Calculated properties

Q: What does r²SCAN give for Cl substituting for Al at the Σ3 (112)[1-10] symmetric tilt grain boundary in CsCl-type IrAl (substituting for Al 1.3 Å from the boundary plane, one solute atom per 0.88 nm²) (remark: not checked against measurements)?
A: The impurity segregation energy with respect to a substitutional lattice site in bulk IrAl (negative if bound) is -1.34 eV.